The initial uptake of (1,3-cyclohexadiene)(p-cymene)ruthenium with no inhibitor on bare Ru(0001) versus hydroxylated monoclinic ZrO2(-111), with 4.5 bridging OH per nm² (precursor at 10 Pa) was studied in transition-state theory on rev-vdW-DF2//r2SCAN+rVV10 (no better than guessing on published processes) (remark: this method missed its lab check on sticking probabilities; first steps on ideal surfaces, not a film's selectivity; the limits are for a further step that takes 1 s or no time; this approach missed its lab check on selectivity; uptake on Ru(0001) may be too high; uptake on ZrO2 may be too low), where its log10 uptake-rate ratio, Ru(0001) over ZrO2, at 150 °C (lower bound) equals 7.9, its log10 uptake-rate ratio, Ru(0001) over ZrO2, at 250 °C (lower bound) equals 7.5, its log10 uptake-rate ratio, Ru(0001) over ZrO2, at 350 °C (lower bound) equals 7.2, its log10(uptake rate on Ru(0001) / uptake rate on ZrO2) at 150 °C, upper limit equals 15.8, its log10(uptake rate on Ru(0001) / uptake rate on ZrO2) at 250 °C, upper limit equals 15.8 and its log10(uptake rate on Ru(0001) / uptake rate on ZrO2) at 350 °C, upper limit equals 16.3.